Calculated properties

Within r2SCAN+rVV10 on r2SCAN geometries, cleavage along a (100) plane doped with V at Mo sites in molybdenum [Im-3m] (vanadium sheet concentration 2.52/nm², equivalent to 1 in every 4 primitive planar cells, neutral supercell, split at an interlayer distance of 1.58 Å) (remark: the same calculation in r2SCAN missed its lab check; r2SCAN probably overstates the clean faces' magnetism) is found to have a change in relaxed work of separation per V atom (bulk-to-surface segregation energy, negative if embrittling) of -0.01 eV and a relative change in relaxed cleavage energy compared with the pristine crystal of -0.1 %.